[r²SCAN with HSE06 band edges] zinc-blende GeSi (F-43m, cubic), substitutional calcium on the germanium site, best-case growth conditions for incorporation, μ_Ca = -1.65 eV and μ_Ge = 0 eV with the elemental standard states as zero (remark: not converged with the cell's size; not checked against measurements): formation energy in the 0 charge state with the Fermi level at the valence band maximum = 4.63 eV, formation energy in the -1 charge state with the Fermi level at the valence band maximum = 5.04 eV, formation energy in the -2 charge state with the Fermi level at the valence band maximum = 5.72 eV, defect formation energy with EF halfway between the VBM and CBM = 4.49 eV
[r²SCAN with HSE06 band edges] zinc-blende silicon carbide, phosphorus at an interstitial site, best-case growth conditions for incorporation, μ_P = 0 eV with the elemental standard state as zero (remark: a lower state may be missing; not checked against measurements): formation energy in the +2 charge state with the Fermi level at the valence band maximum = 5.82 eV, formation energy in the +1 charge state with the Fermi level at the valence band maximum = 7.16 eV, formation energy in the 0 charge state with the Fermi level at the valence band maximum = 9.02 eV, formation energy in the -1 charge state with the Fermi level at the valence band maximum = 11.44 eV, defect formation energy with EF halfway between the VBM and CBM = 8.04 eV